HSE06 (partly with r2SCAN force constants) + T-matrix and Boltzmann transport gives F incorporated on the P sublattice (F_{P}) in cubic AlP (1×10²⁰ cm⁻³ neutral defects, fluorine relaxed off-site into a vacancy–interstitial-like configuration) (remark: the same calculation in r2SCAN missed its lab check) a lattice thermal conductivity κL at 200 K of 60.2 W/(m·K), a lattice thermal conductivity κL at 400 K of 34.5 W/(m·K) and a lattice thermal conductivity κL at 600 K of 25.3 W/(m·K).
PBEsol on HSE06 geometries predicts that Pt incorporated on the Ga sublattice (Pt_{Ga}) in InGaZnO₄ (space group P2/m) (Ga and Zn ordered in rows, charge 0, spin 1/2, about Cs symmetry, nucleus: O with 2 Zn at 1.97 Å, 1 Ga at 2.02 Å and 1 Pt at 2.18 Å, 2.18 Å from the atom with the most spin) has a ¹⁷O isotropic hyperfine coupling constant of -92.0 MHz, a ¹⁷O dipolar hyperfine coupling T (A∥ = a_iso + 2T) of -35.8 MHz, a ¹⁷O quadrupole coupling constant of -4.64 MHz and an integrated spin magnetization in the atom's Voronoi volume of 0.228 electrons.
r2SCAN-D4//PBE0-D3(BJ) gives the gas-phase reaction P(CH3)3 → P(CH3)2 + CH3 a ΔHr(T = 298 K) of 281.7 kJ mol⁻¹.
a collision-limit estimate on ωB97M(2)//PBE0-D3(BJ) predicts that the gas-phase reaction Y(NiPr2)3 → Y(NiPr2)2 + NiPr2 (remark: not checked against measurements) has a log10 of the upper-bound first-order rate constant (s⁻¹) in the high-pressure limit at 200 °C of -20.2, a log10 of the upper-bound first-order rate constant (s⁻¹) in the high-pressure limit at 300 °C of -13.0 and a log10 of the upper-bound first-order rate constant (s⁻¹) in the high-pressure limit at 400 °C of -7.9.
r2SCAN+rVV10 gives the reaction O-[C3H9Si]* + Hf(MeCp)2Me2 → O-Hf(MeCp)2Me* + [C3H9Si]Me (Hf(MeCp)2Me2 = dimethylbis(methylcyclopentadienyl)hafnium) at a full inhibitor layer of (dimethylamino)trimethylsilane (bound by SiMe3(NMe2) + H* → SiC3H9* + C2H7N; 2.8 per nm²) on amorphous SiO2 with 4.1 OH per nm² (1.45 nm² cell) (remark: not checked against measurements; one patch of a glass that a learned potential made; the slab has a lower form) a ΔE, separated reactants → adsorbed products of -0.09 eV and a reaction energy including product desorption, relative to the separated reactants of -0.75 eV.
LDA predicts that perovskite BaTiO₃:Zr (5 Zr_Ti per 8 f.u.) (one quasi-random cell, stress-free, space group Pm, pseudocubic axes a ≤ b ≤ c, single domain at 0 K and fixed strain) (remark: the same calculation in r2SCAN+rVV10 missed its lab check; functionals give different space groups; the cell is polar, so this may be a frozen ferroelectric's response) has a ⟨εs⟩ of 68.4, a static dielectric constant along a of 83.1, a b-axis static dielectric constant of 61.3 and a static εr along c of 60.8.
HSE06 predicts that Re incorporated on the Si sublattice (Re_{Si}) in beta-Si₃N₄ (spin magnetic moments of 0 and 1 μB in charge states -1 and -2, respectively, metastable in charge state -1) (remark: one charge is never the lowest (negative U)) has a ΔQ (-1/-2) of 2.28 amu^½ Å and a largest atom displacement on changing charge state, -1/-2 of 0.15 Å.
PBEsol gives H (interstitial) at a grain boundary in RuAl (CsCl prototype, symmetric tilt, Σ5 (210)[001]) (areal solute density 0.84 atoms/nm²) (remark: not checked against measurements) a most-stable-site segregation energy, bulk RuAl same-site reference, negative when bound of -0.46 eV.
r2SCAN-D4//ωB97X-D3(BJ) predicts that the reaction SiHBr(g) + e⁻ → SiBr⁺(g) + H⁻(g) + e⁻ (remark: not checked against measurements) has a thermochemical threshold Eth(0 K) of 9.68 eV.
ωB97X-D3(BJ) predicts that the transition state of the gas-phase reaction Si(CH3)3(NHSi(CH3)3) + cyclo[OSiH2OSiH2OSiH2] → Si(CH3)3(NHSiH2OSiH2OSiH2OSi(CH3)3) (singlet path; second reactant: a molecular model of a siloxane ring of three Si; surface modeled: silica) has a d(Si–N) of the forming bond of 1.80 Å and a Mayer bond index for the forming Si-N bond of 0.86.
transition-state theory on r2SCAN+rVV10 gives the reaction TiCl4 → TiCl3* + Cl* at a full inhibitor layer of acetic acid (bound by AcOH → C2H3O2* + ½ H2; 7.6 per nm²), less one molecule per cell, on bare Ru(0001) (1.57 nm² cell, gas at 10 Pa) (remark: not checked against measurements; from a constrained structure, not a true saddle; includes a rearrangement of the surface; the top may be a constrained point on the way into the layer; with estimated vibrations) a base-10 logarithm of the Arrhenius A factor for reaction from the adsorbed precursor state in s⁻¹ at 250 °C of 13.0 and a lg(k/s⁻¹) for the reaction starting from the adsorbed state, 250 °C of 8.9.
HSE06 ΔSCF on r2SCAN+rVV10 geometries predicts that a C atom (in C2F3O2; bonded to 2 O and C) of the adsorbed product of the step OH* + CF3COOH → O2CCF3* + H2O on ZrO₂(1̄11) (monoclinic, hydroxylated, bridging OH at 4.5 nm⁻²) (surface concentration Γ = 0.75 nm⁻²) (remark: not checked against measurements; the product may have lower forms; less sure, as electrons probably drifted into a level that the hole pulls down) has a C 1s core-level shift (CLS) from the line of C with bonds to 2 O and to C in gas-phase CF₃COOH of -2.49 eV.